Computed values

1. interstitial F at the coincidence interface of tetragonal MoSi2(110) with Ti(0001), areal solute density 1/0.71 nm⁻², commensurate 4:9 surface cells, θ = 0.1°, ε(Ti) = 2.8%, 2.5%: PBEsol (remark: the same calculation in r2SCAN missed its lab check; an idealized interface, with no sites tried inside the Ti; the conductor would break within itself first) Rice-Wang change in the work of separation per solute atom (negative if embrittling) (solute on the Ti fracture surface) -2.25 eV
2. gaseous Zn(allyl)Me, name: (allyl)(methyl)zinc: ωB97M-V//ωB97X-D3(BJ) change in the cation's energy on relaxing from the neutral's geometry -0.49 eV
3. bare Ru(0001), surface Ru atom (bonded to 9 Ru, and to S of the adsorbate; level with the adsorbate-free surface's top heavy atom; one of 2 alike) beside reacted HexSH (split into C6H13S (on Ru) and H (on Ru)), coverage 0.99 per nm²: PBEsol ΔSCF on r2SCAN+rVV10 geometries (remark: its lab check passed, but had no case like this; other products may be lower) core-level Ru 3d5/2 binding energy (from the Fermi level, calibrated to one measured line) 279.73 eV, core-level Ru 3d5/2 binding-energy shift (relative to the substrate's own line) -0.26 eV
4. interstitial O in amorphous InGaZnO4, at a site where it rests at charge 0 as a peroxide ion, with O bonded to Ga at 1.88 Å, Zn at 2.07 Å, and O bonded to Zn at 2.00 Å, Zn at 2.22 Å: HSE06 (relaxed in HSE06) (remark: a learned potential made the glass; not checked against measurements, and a related check on crystals missed; one site in one model; includes a lasting rearrangement of the glass) transition level below conduction band (-1/-2) 1.55 eV, transition level above valence band (0/-2) 1.54 eV, transition level above valence band (-1/-2) 1.09 eV
5. nitrogen incorporated in place of oxygen in the amorphous In2O3 network, O site with original O–In bond lengths of 2.12, 2.15, 2.17 and 2.47 Å, EF at the CBM, referenced to ½N2 and ½O2: HISS (remark: a learned potential made the glass; not checked against measurements, and a related check on crystals missed; one site in one model) formation energy (charge -1) 3.92 eV
6. polar orthorhombic (Pca21) ZrO2 with Gd on 3.12% of the cation sites and F on 1.56% of the anion sites, stress-free, one quasi-random Zr31GdO63F cell: PBEsol mean static permittivity (at fixed strain) 26.2, static permittivity along the long axis a (at fixed strain) 22.4, static permittivity along b (at fixed strain) 28.6, static permittivity along the polar axis c (at fixed strain) 27.5
7. bare Cu(111) versus amorphous HfO2 with 6.7 OH per nm², initial uptake of (cyclopentadienyl)tris(dimethylamido)hafnium after the inhibitor pyrrole (100 Pa; a layer with a one-molecule gap in each cell wherever it stays), precursor at 10 Pa: transition-state theory on r2SCAN+rVV10 (no better than guessing on published processes) (remark: this method missed its lab check on sticking probabilities; first steps on ideal surfaces, not a film's selectivity; one patch of a glass that a learned potential made; this approach missed its lab check on selectivity; uptake on Cu(111) is rough; uptake on HfO2 is rough) log10 of the uptake rate on Cu(111) over that on HfO2 (150 °C) -0.6
8. indium gallium oxide (amorphous, 1 In per 2 Ga), O atom (bonded to 1 In and 3 Ga; 3.66 Å from the defect) at interstitial H (charge +1; as a hydroxyl; nearest metals Ga at 2.5 Å, Ga at 2.6 Å, In at 2.7 Å, Ga at 2.7 Å and In at 2.9 Å): HSE06 on r2SCAN geometries (remark: such values missed their lab check; a learned potential made the glass; includes a lasting rearrangement of the glass) quadrupole coupling C_Q of ¹⁷O 4.18 MHz
9. gas-phase reaction Ti(NMe2)(OMe)3 → TiH(OMe)3 + MeN=CH2: transition-state theory on r2SCAN-D4//PBE0-D3(BJ) (remark: not checked against measurements; the saddle lies below the separated products) log10 of the high-pressure rate constant in s⁻¹ (200 °C) -8.4, log10 of the high-pressure rate constant in s⁻¹ (300 °C) -4.7, log10 of the high-pressure rate constant in s⁻¹ (400 °C) -2.0
10. an isolated pair of neutral H and Ta atoms, lowest electronic state found, spin-unrestricted: scalar-relativistic r2SCAN net number of unpaired spins (0.07 Å apart) 6, net number of unpaired spins (0.1 Å apart) 6, net number of unpaired spins (0.125 Å apart) 6, net number of unpaired spins (0.15 Å apart) 6, net number of unpaired spins (0.2 Å apart) 6, net number of unpaired spins (0.25 Å apart) 6
11. the gas-phase ion-pair formation e⁻ + HfCl(NMe2) → Hf(NMe2)⁺ + Cl⁻ + e⁻: B2GP-PLYP-D3(BJ)//ωB97X-D3(BJ) (remark: not checked against measurements; the spin-orbit correction may lower a closed shell slightly too much) thermochemical threshold energy at 0 K 7.59 eV
12. addition reaction WOF4 + BH3 → WH(BH2O)F4 in the gas phase: transition-state theory with Eckart tunneling on r2SCAN-D4//ωB97X-D3(BJ) (remark: not checked against measurements; overstated, as the saddle lies below the reactants; may be far slower at low pressure) log10 of the rate constant in cm³ molecule⁻¹ s⁻¹ (100 °C, high-pressure limit) -12.0, log10 of the rate constant in cm³ molecule⁻¹ s⁻¹ (200 °C, high-pressure limit) -12.2, log10 of the rate constant in cm³ molecule⁻¹ s⁻¹ (300 °C, high-pressure limit) -12.3, log10 of the rate constant in cm³ molecule⁻¹ s⁻¹ (400 °C, high-pressure limit) -12.4